Computed values

SrRhGa(101) surface (P4/nmm) (t_film = 3.7 Å) was studied in DFT-LDA, where its vacuum work function equals 2.91 eV.
Within HSE06 hybrid DFT, NiCu2Al4 (I4/mmm) is found to have a N(E) within ~0.4 eV of EF of 0.181 states/eV per atom.
The (001) surface of PtSbTe (P213) (13.1 Å film) was studied in rev-vdW-DF2, where its N(E) within ~0.2 eV of EF equals 0.365 states/eV per atom.
Within r2SCAN meta-GGA, Co substituting for Si in Hf3Si2 (P4/mbm) (1 in 12) is found to have a N(E) within ~0.4 eV of EF of 0.671 states/eV per atom.
The (110) surface of CdSnSb2 (I-42d) (13.8 Å film) was studied in DFT (PBEsol), where its ionization potential (IP) equals 4.57 eV.
A C-for-O substitution (CO) (6-fold site) in barium zirconate (I4/mcm) (16.7% C-doped) was studied in DFT-LDA, where its total spin magnetic moment of the cell equals 1.915 Bohr magnetons and its highest spin moment of any atom equals 0.464 Bohr magnetons.
Within DFT (PBEsol), a neutral Cu vacancy in RhCu (P4/nmm) (32-atom cell) is found to have a N(E) within ~0.4 eV of EF of 1.023 states/eV per atom.
NaLiTi2Ir2Sn2 (P-4m2) was studied in r2SCAN meta-GGA, where its lowest photon energy hν with α ≥ 10 μm⁻¹ equals 1.708 eV, its reflectance (589 nm) equals 57.34 %, its refractive index n (λ = 589 nm) equals 6.050, its Im(ñ) at 589 nm equals 2.649, its refractive index n (λ = 193 nm) equals 1.833 and its Im(ñ) at 193 nm equals 2.196.